DFT results

[r²SCAN+rVV10] CuGaTeSe (space group Cc, No. 9), at T = 600 K: third- to second-order force ratio F_3/F_2 in percent at classical thermal displacements = 29, 4ph percentage of the scattering rate of heat-carrying modes = 22, tunnelling contribution as a percentage of thermal conductivity = 4